DFT results

## Ag2Al2SSe3 (C2), (100) surface, 5.4 Å film
GW (G₀W₀@r²SCAN) results
calculated band gap: 3.93 eV

## Pb2CdS3 (Immm, #71)
HSEsol results
calculated band gap: 1.07 eV